Simulation summary

1. amorphous In-Ga-Zn oxide (In:Ga:Zn = 1:2:1), Ga atom (neighbours O at 1.82, 1.87, 1.89 and 1.89 Å; nearest metal Zn at 2.79 Å; 3.69 Å from the defect) at interstitial H (charge 0; as H on metal; nearest metals Zn at 1.6 Å, Ga at 2.6 Å, Zn at 3.2 Å, Ga at 3.4 Å and In at 3.4 Å): r2SCAN (remark: a learned potential made the glass; the structure isn't a minimum in HSE06; this form is never the stable one in HSE06) s-projected atomic spin population (PAW sphere) -0.002 electrons, l = 1 projected spin population in the atom's PAW augmentation sphere -0.001 electrons, on-site d spin population (PAW sphere) 0.002 electrons
2. am-InGaZnO₄, Zn atom (neighbours O at 1.92, 1.96 and 1.97 Å; nearest metal Ga at 2.94 Å; 1.75 Å from the defect) with the most spin in its sphere at an O vacancy (charge +1; the missing O was bonded to 3 In and 1 Zn; nearest metals Zn at 1.8 Å, In at 2.2 Å, In at 2.4 Å, In at 2.5 Å and Zn at 3.0 Å): HSE06 on r2SCAN geometries (remark: a learned potential made the glass; this form is never the stable one in HSE06) s-projected atomic spin population (PAW sphere) 0.069 electrons, l = 1 projected spin population in the atom's PAW augmentation sphere 0.057 electrons, on-site d spin population (PAW sphere) 0.002 electrons
3. amorphous phase of In-Ga-Zn-O with 2:1:3 cation stoichiometry, O atom (neighbours Zn at 1.95 Å (which has 4 O), Zn at 2.01 Å (4 O), Zn at 2.08 Å (4 O), Ga at 2.10 Å (4 O); 2.51 Å from the defect) at an O vacancy (charge +1; the missing O was bonded to 2 In, 1 Ga and 1 Zn; nearest metals Ga at 1.8 Å, In at 2.3 Å, In at 2.4 Å, Zn at 2.5 Å and Ga at 3.2 Å): r2SCAN (remark: a learned potential made the glass; it may ionize in a larger cell; this form is never the stable one in HSE06) s-projected atomic spin population (PAW sphere) 0.006 electrons, l = 1 projected spin population in the atom's PAW augmentation sphere 0.030 electrons
4. amorphous indium gallium oxide with an atomic In:Ga ratio of 1:2, O atom (neighbours Ga at 1.86 Å (which has 4 O), Ga at 1.88 Å (5 O), In at 2.14 Å (5 O); 2.71 Å from the defect) at an O vacancy (charge +1; the missing O was bonded to 2 In and 1 Ga; nearest metals Ga at 1.7 Å, In at 2.0 Å, In at 2.3 Å, Ga at 3.4 Å and Ga at 3.4 Å): HSE06 on r2SCAN geometries (remark: a learned potential made the glass; this form is never the stable one in HSE06) s-projected atomic spin population (PAW sphere) 0.007 electrons, l = 1 projected spin population in the atom's PAW augmentation sphere 0.036 electrons
5. amorphous phase of In-Ga-Zn-O with 1:3:2 cation stoichiometry, In atom (neighbours O at 2.03, 2.03, 2.04 and 2.09 Å; nearest metal Zn at 2.91 Å; 4.6 Å from the defect) at an O vacancy (charge +1; the missing O was bonded to 2 Ga and 1 Zn; nearest metals Ga at 1.9 Å, Ga at 1.9 Å, Zn at 2.8 Å, Ga at 3.2 Å and Ga at 3.3 Å): HSE06 on r2SCAN geometries (remark: a learned potential made the glass; this form is never the stable one in HSE06) s-projected atomic spin population (PAW sphere) 0.002 electrons, l = 1 projected spin population in the atom's PAW augmentation sphere 0.003 electrons, on-site d spin population (PAW sphere) 0.001 electrons
6. amorphous gallium zinc oxide with an atomic Ga:Zn ratio of 1:5, O atom (neighbours Ga at 1.83 Å (which has 3 O), Zn at 1.99 Å (4 O), Zn at 2.17 Å (5 O), Zn at 2.29 Å (5 O); 2.86 Å from the defect) at an O vacancy (charge +1; the missing O was bonded to 1 Ga and 3 Zn; nearest metals Ga at 1.5 Å, Zn at 1.9 Å, Zn at 2.2 Å, Zn at 2.3 Å and Zn at 3.4 Å): HSE06 on r2SCAN geometries (remark: a learned potential made the glass; this form is never the stable one in HSE06) s-projected atomic spin population (PAW sphere) 0.004 electrons, l = 1 projected spin population in the atom's PAW augmentation sphere 0.068 electrons
7. am-Ga₂O₃, O atom (neighbours Ga at 1.85 Å (which has 4 O), Ga at 1.96 Å (4 O), Ga at 2.07 Å (5 O); 2.6 Å from the defect) at an O vacancy (charge +1; the missing O was bonded to 3 Ga; nearest metals Ga at 1.7 Å, Ga at 2.3 Å, Ga at 3.1 Å, Ga at 3.3 Å and Ga at 3.6 Å): HSE06 on r2SCAN geometries (remark: a learned potential made the glass; this form is never the stable one in HSE06) s-projected atomic spin population (PAW sphere) 0.006 electrons, l = 1 projected spin population in the atom's PAW augmentation sphere 0.040 electrons
8. amorphous In-Ga-Zn oxide (In:Ga:Zn = 3:1:2), In atom (neighbours O at 2.13, 2.16, 2.22, 2.26 and 2.36 Å; nearest metal Zn at 3.09 Å; 2.0 Å from the defect) with the most spin in its sphere at an O vacancy (charge +1; the missing O was bonded to 1 In and 2 Zn; nearest metals In at 2.0 Å, Zn at 2.1 Å, Zn at 2.2 Å, In at 3.3 Å and Ga at 3.5 Å): HSE06 on r2SCAN geometries (remark: a learned potential made the glass; this form is never the stable one in HSE06) s-projected atomic spin population (PAW sphere) 0.104 electrons, l = 1 projected spin population in the atom's PAW augmentation sphere 0.063 electrons, on-site d spin population (PAW sphere) 0.008 electrons
9. amorphous phase of In-Ga-Zn-O with 2:1:1 cation stoichiometry, In atom (neighbours O at 2.12, 2.13, 2.21, 2.25, 2.25 and 2.35 Å; nearest metal Zn at 2.87 Å; 4.93 Å from the defect) at an O vacancy (charge +1; the missing O was bonded to 1 In, 1 Ga and 1 Zn; nearest metals Ga at 1.8 Å, In at 2.3 Å, Zn at 2.6 Å, Ga at 3.4 Å and Zn at 3.5 Å): LAK on r2SCAN geometries (remark: a learned potential made the glass; it may ionize in a larger cell; this form is never the stable one in HSE06) s-projected atomic spin population (PAW sphere) 0.004 electrons, l = 1 projected spin population in the atom's PAW augmentation sphere 0.002 electrons, on-site d spin population (PAW sphere) 0.001 electrons
10. amorphous indium gallium oxide with an atomic In:Ga ratio of 1:5, O atom (neighbours Ga at 1.87 Å (which has 4 O), Ga at 2.00 Å (4 O), In at 2.32 Å (6 O), In at 2.39 Å (5 O); 2.94 Å from the defect) at an O vacancy (charge +1; the missing O was bonded to 1 In and 2 Ga; nearest metals In at 2.0 Å, Ga at 2.0 Å, Ga at 3.1 Å, Ga at 3.1 Å and Ga at 3.5 Å): r2SCAN (remark: a learned potential made the glass; this form is never the stable one in HSE06) s-projected atomic spin population (PAW sphere) 0.010 electrons, l = 1 projected spin population in the atom's PAW augmentation sphere 0.054 electrons
11. amorphous phase of In-Ga-Zn-O with 3:2:1 cation stoichiometry, In atom (neighbours O at 2.03, 2.06, 2.14 and 2.17 Å; nearest metal In at 3.16 Å; 2.7 Å from the defect) at an O vacancy (charge +1; the missing O was bonded to 2 In, 1 Ga and 1 Zn; nearest metals Ga at 2.0 Å, Zn at 2.5 Å, In at 2.7 Å, In at 3.1 Å and In at 3.6 Å): r2SCAN (remark: a learned potential made the glass; it may ionize in a larger cell; this form is never the stable one in HSE06) s-projected atomic spin population (PAW sphere) 0.005 electrons, l = 1 projected spin population in the atom's PAW augmentation sphere 0.003 electrons, on-site d spin population (PAW sphere) 0.003 electrons
12. amorphous Ga-Zn oxide (Ga:Zn = 1:1), O atom (neighbours Ga at 1.86 Å (which has 4 O), Ga at 1.91 Å (4 O), Zn at 1.97 Å (3 O); 2.43 Å from the defect) at an O vacancy (charge +1; the missing O was bonded to 1 Ga and 3 Zn; nearest metals Zn at 1.9 Å, Zn at 1.9 Å, Ga at 2.0 Å, Zn at 2.1 Å and Zn at 3.7 Å): LAK on r2SCAN geometries (remark: a learned potential made the glass; this form is never the stable one in HSE06) s-projected atomic spin population (PAW sphere) 0.009 electrons, l = 1 projected spin population in the atom's PAW augmentation sphere 0.048 electrons
13. amorphous In-Ga-Zn oxide (In:Ga:Zn = 2:3:1), Ga atom (neighbours O at 1.87, 1.88, 1.96 and 2.12 Å; nearest metal Ga at 2.86 Å; 1.92 Å from the defect) with the most spin in its sphere at an O vacancy (charge +1; the missing O was bonded to 1 In and 2 Ga; nearest metals Ga at 1.9 Å, In at 2.6 Å, Ga at 2.8 Å, In at 3.2 Å and Ga at 3.5 Å): r2SCAN (remark: a learned potential made the glass; it may ionize in a larger cell; this form is never the stable one in HSE06) s-projected atomic spin population (PAW sphere) 0.098 electrons, l = 1 projected spin population in the atom's PAW augmentation sphere 0.072 electrons, on-site d spin population (PAW sphere) 0.002 electrons
14. amorphous indium zinc oxide with an atomic In:Zn ratio of 5:1, In atom (neighbours O at 2.08, 2.11, 2.12, 2.22 and 2.24 Å; nearest metal In at 3.27 Å; 4.89 Å from the defect) at an O vacancy (charge +1; the missing O was bonded to 3 In and 1 Zn; nearest metals In at 1.7 Å, Zn at 2.4 Å, In at 2.7 Å, In at 2.9 Å and In at 2.9 Å): LAK on r2SCAN geometries (remark: a learned potential made the glass; it may ionize in a larger cell; this form is never the stable one in HSE06) s-projected atomic spin population (PAW sphere) 0.007 electrons, l = 1 projected spin population in the atom's PAW augmentation sphere 0.003 electrons, on-site d spin population (PAW sphere) 0.000 electrons
15. amorphous phase of In-Ga-Zn-O with 1:4:1 cation stoichiometry, Ga atom (neighbours O at 1.84, 1.84, 1.89 and 2.08 Å; nearest metal Ga at 2.89 Å; 2.14 Å from the defect) at an O vacancy (charge +1; the missing O was bonded to 1 In, 1 Ga and 1 Zn; nearest metals In at 2.0 Å, Ga at 2.1 Å, Zn at 2.2 Å, Ga at 3.3 Å and Ga at 3.7 Å): r2SCAN (remark: a learned potential made the glass; this form is never the stable one in HSE06) s-projected atomic spin population (PAW sphere) 0.009 electrons, l = 1 projected spin population in the atom's PAW augmentation sphere 0.013 electrons, on-site d spin population (PAW sphere) 0.007 electrons
16. amorphous indium gallium oxide with an atomic In:Ga ratio of 2:1, In atom (neighbours O at 2.09, 2.12, 2.16, 2.23 and 2.24 Å; nearest metal Ga at 3.16 Å; 4.3 Å from the defect) at an O vacancy (charge +1; the missing O was bonded to 1 In and 2 Ga; nearest metals Ga at 1.8 Å, Ga at 2.1 Å, In at 2.3 Å, In at 3.1 Å and In at 3.5 Å): HSE06 on r2SCAN geometries (remark: a learned potential made the glass; it may ionize in a larger cell; this form is never the stable one in HSE06) s-projected atomic spin population (PAW sphere) 0.004 electrons, l = 1 projected spin population in the atom's PAW augmentation sphere 0.000 electrons, on-site d spin population (PAW sphere) 0.000 electrons
17. amorphous Ga-Zn oxide (Ga:Zn = 1:2), Zn atom (neighbours O at 1.92, 2.01 and 2.03 Å; H at 1.61 Å; nearest metal Zn at 2.78 Å; 1.61 Å from the defect) at an O vacancy holding one H (charge 0; as H on metal; the missing O was bonded to 1 Ga and 3 Zn; nearest metals Ga at 2.0 Å, Zn at 2.0 Å, Zn at 2.3 Å, Zn at 2.6 Å and Ga at 3.5 Å): LAK on r2SCAN geometries (remark: a learned potential made the glass; this form is never the stable one in HSE06) s-projected atomic spin population (PAW sphere) 0.007 electrons, l = 1 projected spin population in the atom's PAW augmentation sphere 0.007 electrons, on-site d spin population (PAW sphere) 0.003 electrons
18. amorphous indium zinc oxide with an atomic In:Zn ratio of 1:2, In atom (neighbours O at 2.07, 2.08, 2.13 and 2.23 Å; nearest metal In at 2.86 Å; 4.76 Å from the defect) at an O vacancy (charge +1; the missing O was bonded to 2 In and 2 Zn; nearest metals Zn at 2.1 Å, Zn at 2.2 Å, In at 2.3 Å, In at 2.6 Å and Zn at 3.3 Å): r2SCAN (remark: a learned potential made the glass; it may ionize in a larger cell; this form is never the stable one in HSE06) s-projected atomic spin population (PAW sphere) 0.053 electrons, l = 1 projected spin population in the atom's PAW augmentation sphere 0.044 electrons, on-site d spin population (PAW sphere) 0.012 electrons
19. amorphous phase of In-Ga-Zn-O with 1:1:4 cation stoichiometry, In atom (neighbours O at 2.09, 2.11, 2.11, 2.16 and 2.22 Å; nearest metal Zn at 2.96 Å; 4.81 Å from the defect) at an O vacancy holding one H (charge 0; as H on metal; the missing O was bonded to 1 Ga and 2 Zn; nearest metals Ga at 1.8 Å, Zn at 1.9 Å, Zn at 2.1 Å, Zn at 3.2 Å and Zn at 3.2 Å): r2SCAN (remark: a learned potential made the glass; this form is never the stable one in HSE06) s-projected atomic spin population (PAW sphere) 0.003 electrons, l = 1 projected spin population in the atom's PAW augmentation sphere 0.002 electrons, on-site d spin population (PAW sphere) 0.001 electrons
20. amorphous phase of In-Ga-Zn-O with 5:1:3 cation stoichiometry, Zn atom (neighbours O at 1.87, 1.94 and 2.02 Å; nearest metal Ga at 2.63 Å; 1.96 Å from the defect) at an O vacancy (charge +1; the missing O was bonded to 2 In, 1 Ga and 1 Zn; nearest metals Ga at 1.8 Å, Zn at 2.0 Å, In at 2.5 Å, In at 3.0 Å and Ga at 3.5 Å): r2SCAN (remark: a learned potential made the glass; this form is never the stable one in HSE06) s-projected atomic spin population (PAW sphere) 0.028 electrons, l = 1 projected spin population in the atom's PAW augmentation sphere 0.054 electrons, on-site d spin population (PAW sphere) 0.023 electrons
21. amorphous phase of In-Ga-Zn-O with 2:2:1 cation stoichiometry, Ga atom (neighbours O at 1.83, 1.93, 1.93, 2.00 and 2.09 Å; nearest metal In at 3.06 Å; 4.19 Å from the defect) at interstitial H (charge 0; as H on metal; nearest metals Zn at 1.7 Å, Ga at 1.9 Å, In at 2.9 Å, Ga at 3.1 Å and In at 3.1 Å): HSE06 on r2SCAN geometries (remark: a learned potential made the glass; the structure isn't a minimum in HSE06; this form is never the stable one in HSE06) s-projected atomic spin population (PAW sphere) -0.002 electrons, l = 1 projected spin population in the atom's PAW augmentation sphere -0.001 electrons, on-site d spin population (PAW sphere) 0.001 electrons
22. amorphous indium zinc oxide with an atomic In:Zn ratio of 1:1, In atom (neighbours O at 2.08, 2.10, 2.13, 2.17 and 2.21 Å; nearest metal In at 3.23 Å; 4.84 Å from the defect) at an O vacancy (charge +1; the missing O was bonded to 2 In and 1 Zn; nearest metals In at 2.0 Å, Zn at 2.1 Å, In at 2.3 Å, In at 3.1 Å and Zn at 3.8 Å): r2SCAN (remark: a learned potential made the glass; it may ionize in a larger cell; this form is never the stable one in HSE06) s-projected atomic spin population (PAW sphere) 0.002 electrons, l = 1 projected spin population in the atom's PAW augmentation sphere 0.001 electrons, on-site d spin population (PAW sphere) 0.001 electrons
23. amorphous phase of In-Ga-Zn-O with 4:2:3 cation stoichiometry, In atom (neighbours O at 2.15, 2.15, 2.19, 2.23, 2.25 and 2.27 Å; nearest metal Zn at 3.03 Å; 4.32 Å from the defect) at an O vacancy (charge +1; the missing O was bonded to 1 In, 1 Ga and 1 Zn; nearest metals In at 1.5 Å, Zn at 2.1 Å, Zn at 2.8 Å, Ga at 3.2 Å and Ga at 3.4 Å): HSE06 on r2SCAN geometries (remark: a learned potential made the glass; this form is never the stable one in HSE06) s-projected atomic spin population (PAW sphere) 0.002 electrons, l = 1 projected spin population in the atom's PAW augmentation sphere 0.000 electrons, on-site d spin population (PAW sphere) 0.001 electrons
24. amorphous gallium zinc oxide with an atomic Ga:Zn ratio of 5:1, O atom (neighbours Ga at 1.82 Å (which has 4 O), Ga at 1.90 Å (3 O), Ga at 1.95 Å (5 O); 3.29 Å from the defect) at an O vacancy holding one H (charge 0; as H on metal; the missing O was bonded to 2 Ga and 1 Zn; nearest metals Ga at 1.9 Å, Ga at 2.0 Å, Zn at 2.3 Å, Ga at 3.2 Å and Ga at 3.3 Å): LAK on r2SCAN geometries (remark: a learned potential made the glass; it may ionize in a larger cell; this form is never the stable one in HSE06) s-projected atomic spin population (PAW sphere) 0.006 electrons, l = 1 projected spin population in the atom's PAW augmentation sphere 0.045 electrons